| Crystal | Theory | Remark | Result |
|---|---|---|---|
| C-on-N defect at an inner N position in a single layer of MoSi2N4 in vacuum | dielectric-dependent range-separated hybrid r2SCAN | - | most stable charge with Fermi level in mid gap -1 e; highest stable charge 0.00 e; lowest stable charge -1 e |
| isolated Ni adatom on a freestanding 2H-phase WS2 monolayer biaxially stretched by 2% | rev-vdW-DF2 | - | most stable charge with Fermi level in mid gap 0.00 e |
| adjacent substitutional niobium (on the molybdenum site) and chlorine (on the sulfur site) in free-standing monolayer 2H-MoS2 | rev-vdW-DF2 | - | most stable charge with Fermi level in mid gap 0.00 e |
| extra Ni atom on the Se side of free-standing Janus monolayer MoSSe in the 2H phase | r2SCAN+rVV10 | - | most stable charge with Fermi level in mid gap 0.00 e |
| extra Ni atom on the surface of free-standing pentagonal monolayer PdS2 | r2SCAN+rVV10 | - | most stable charge with Fermi level in mid gap 0.00 e |
| adjacent substitutional niobium (on the molybdenum site) and oxygen (on the selenium site) in free-standing monolayer 2H-MoSe2 | rev-vdW-DF2 | - | most stable charge with Fermi level in mid gap -1 e |
| extra K atom on the surface of free-standing pentagonal monolayer PdSe2 | rev-vdW-DF2 | - | most stable charge with Fermi level in mid gap 1 e |
| free-standing 2H-WSe2 monolayer with S replacing one Se atom and a neighbouring Se atom missing from the same plane | rev-vdW-DF2 | - | most stable charge with Fermi level in mid gap 0.00 e |
| free-standing hexagonal BN monolayer with one B atom replaced by Co | hybrid DFT (HSE06) | - | most stable charge with Fermi level in mid gap 0.00 e; highest stable charge 0.00 e; lowest stable charge -1 e |
| Cu_i (intralayer) in free-standing monolayer 1T-PtSe2 | r2SCAN+rVV10 | - | most stable charge with Fermi level in mid gap 0.00 e |
| S-site Al in free-standing 1T-HfS2 single layer | hybrid DFT (HSE06) | a further charge may be stable | most stable charge with Fermi level in mid gap 2 e; highest stable charge 2 e; lowest stable charge 0.00 e |
| an adatom of Pd on free-standing monolayer 1T-ZrS2 | r2SCAN+rVV10 | - | most stable charge with Fermi level in mid gap 0.00 e |